compound & space group & theory & formation energy [eV/atom] \\
\hline
AgMo$_3$O$_6$(PO$_4$)$_2$ & P2$_1$/m & r2SCAN+U & -2.01 \\
Mg$_2$CdSe$_3$ & Cc & r2SCAN+rVV10 & -1.21 \\
Nb$_9$O$_{21}$(PO$_4$) & I$\bar{4}$ & r2SCAN & -2.86 \\
BiScTe3 & R3m & r2SCAN+rVV10 & -0.83 \\